Computed values

compound	space group	case	method	remark	²⁷Al isotropic hyperfine coupling constant [MHz]	²⁷Al anisotropic hyperfine constant b (A∥ = a + 2b) [MHz]
wurtzite AlN	P63mc	B on Al's site next to S on N's site, charge 0, spin 1/2, about Cs symmetry, nucleus: Al with 4 N at 1.86 to 1.90 Å, 4.81 Å from the atom with the most spin, mean of 2 alike	DD-PBE0 on HSE06 geometries	this charge is never the stable one; the isotropic part lacks core polarization	20.3	0.83
theta-Al2O3	C2/m	N on O's site next to interstitial H, charge -1, spin 1/2, on the O site with 3 Al at a mean 1.83 Å, about Cs symmetry, nucleus: Al with 6 O at 1.78 to 2.03 Å, 4.69 Å from the atom with the most spin	HSE06	this charge is never the stable one; the isotropic part lacks core polarization	75.1	2.55
ZrSiO4	I41/amd	Al on Si's site next to F on O's site, charge -1, spin 1/2, about Cs symmetry, nucleus: Al with 3 O at 1.70 to 1.71 Å and 1 F at 1.74 Å, part of the defect, 3.86 Å from the atom with the most spin	PBEsol on HSE06 geometries	the isotropic part lacks core polarization	-0.01	0.16